First-principles data

At the r2SCAN+rVV10 level, NiAs-type titanium arsenide shows a magnetic moment per atom of 0.00 Bohr magnetons per atom.